compound; case; method; remark; passivation reaction energy (negative if exothermic) exchanging atoms with fcc Al and Si (Fermi level at mid-gap of Si) [eV]
Si4O5N2 on Si(001); Si dangling bond (backed by three Si, a model of the Pb1 centre) with Al in place of the Si near the interface, 1.1 Å into the Si from interface 2; HISS; "one site in one model; a hybrid's energy for a metal is a doubtful reference; not checked against measurements"; -0.18